First-principles data

Compound  System  Functional  Remark  Quadrupole coupling C_Q of ¹⁷O [MHz]
InGaZnO₄ in a low-density amorphous state at 5.53 g/cm³  O atom (bonded to 1 In, 1 Ga and 1 Zn at 1.86 to 2.08 Å), defect-free, melt-quenched sample 6  r²SCAN with semicore states  such values missed their lab check; a learned potential made the glass  4.92